According to r²SCAN, a nearest-neighbor Al_B–O_N pair in h-BN (at the measured lattice, charge +1) (remark: such values missed their lab check, which had only other elements) has an initial-state B 1s BE shift vs. the perfect crystal (avg. of 2 atoms, 2.0 Å from defect center) of 2.17 eV, a B 1s binding energy shift from the defect-free crystal in the initial-state approximation, for one atom 2.7 Å from the defect centre (lower value of 2 site types at this distance) of 0.60 eV, an initial-state chemical shift of the boron 1s binding energy, referenced to the perfect lattice, for the atom with the higher value of 2 distinct kinds lying 2.7 Å from the centre of the defect of 1.58 eV, an initial-state B 1s core-level binding energy shift relative to the pristine crystal, averaged over 2 atoms at 3.3 Å from the defect center (lower value of 2 inequivalent site types at that distance) of 0.45 eV and a mean B 1s BE shift vs. defect-free bulk in the initial-state approximation (2 atoms 3.3 Å from the defect centre, higher-valued of 2 groups at this distance) of 1.53 eV.